DFT results

According to ωB97X-D3(BJ), gaseous Mo(C6H6)(CO)2 has a molecular dipole moment of 3.94 D.